Simulation summary

When BaBePH in P3m1 is calculated with DFT (PBEsol), the hole effective mass mh* harmonically averaged over directions is 1.236 m_e, the GH is 47.76 GPa, the Young's modulus (Voigt–Reuss–Hill average) is 114.6 GPa, the C11 is 132.1 GPa and the C12 is 26.13 GPa.
When the (100) Fe₂Nd₂O₃Se₂ surface in I4/mmm, tetragonal (slab thickness = 3.9 Å) is calculated with DFT (PBEsol), the E_vac − EF is 4.4 eV.
When Cu on the Si site in C₂N₄Si in Pn3̄m, cubic (on 1 of 4 sublattice sites) is calculated with r2SCAN meta-GGA (remark: doubtful: it includes the strain energy of another functional's geometry), the substitution energy E_sub is 7.4 eV.
When KCuSiC in P4mm is calculated with v2-sregTM, the me* is 0.40 m_e.
We ran HSE06 hybrid DFT on Hf on the Sc site (5-fold site) in GeSc₂SiV₂ in P4mm, tetragonal (25% Hf doping) and found that its near-Fermi-level density of states (DOS, window half-width ≈ 0.4 eV) is 0.431 states/eV per atom, its spin polarisation of the electronic states near the Fermi level is -6.21 %, its total magnetic moment per cell is 2.557 μB and its max. atomic spin moment ms is 0.345 μB.
We ran r2SCAN meta-GGA on a (100) slab of Cs₃I₅Rb₂ (≈8-Å-thick layer, film plane {211} in the underlying cubic frame, outermost Cs exchanged for Na) and found that its VBM depth below vacuum is 6.1 eV.
We ran MS-B86bl on Mo₂Ti in P3̄m1, trigonal (remark: doubtful: it includes the strain energy of another functional's geometry) and found that its formation energy per atom is -0.1 eV atom⁻¹.
When In₃Ir in Pnma, orthorhombic is calculated with r2SCAN meta-GGA, the formation energy per atom is -0.3 eV atom⁻¹.